Simulation summary

TlAlPAs (11-20) surface in P3m1, trigonal, 10.3 Å thick film / HSE06+D3(BJ) / calculated lowest direct bandgap 1.332 eV
Janus SnSSe, nanosheet, layer number N = 1 / HSEsol / calculated lowest direct bandgap 2.100 eV